{"formula": "oxygen vacancy near the a-Al2O3/a-InGa3Zn2O8 interface", "case": "z = 2.8 Å into a-InGa3Zn2O8 (z = 0 at interface 2), bonding neighbors: 3 Ga, 1 Zn", "xc": "HSE06", "remark": "one site in one model; a metastable level; the glass itself may hold the carrier; this method missed its lab check; includes rebonding", "Franck–Condon (vertical) transition level from charge 0 to +1, above E_v of a-InGa3Zn2O8 [eV]": 0.65, "ionic relaxation energy in charge state +1 after a vertical transition from charge state 0 [eV]": 1.76, "configuration coordinate displacement ΔQ for the +1/0 transition [amu^½ Å]": 14.0}